Simulation summary

| Compound | Space group | experiment | Theory | Crystallographic density D_x [g cm⁻³] | Decomposition energy (negative if stable) [meV atom⁻¹] | Cohesive energy per atom [eV per atom] |
|---|---|---|---|---|---|---|
| ilmenite-type ZnSiO3 | R-3 | density 5.253 g/cm³ (ilmenite, X-ray density, powder X-ray diffraction) | r²SCAN | 5.24 | 115 | 5.31 |
| Cu2ZrSeS2 | Pmma | - | r²SCAN | 5.26 | 41 | 4.60 |